Computed values

When a pair made of a missing C atom and vanadium on the Si site in 4H-silicon carbide (on the hexagonal site of C and the hexagonal site of Si, net spin 1 μB at charge +2 and 2 μB at charge +1, in a metastable form at charge +2) is calculated with HSE06 (remark: such barriers missed their lab check, and real ones can be far lower), the classical barrier for hole capture at charge state +1 (configuration-coordinate diagram) is 0.03 eV and the Marcus activation energy for hole capture by the defect in charge state +1 is 0.03 eV.